DFT (PBEsol) gives trigonal Bi2Br9Cs3 (P-3m1) (+3% uniaxial deformation along [1-100]) a mean electronic relative permittivity of 4.133 and a long-wavelength refractive index (mean over directions) of 2.033.